At the PET-OMAD-S (machine-learned potential) level, Si substituting for Sb (site 1 of 3) in GaAl5As3Sb3 in Pmm2 (1 in 6) shows a substitution energy of 0.91 eV.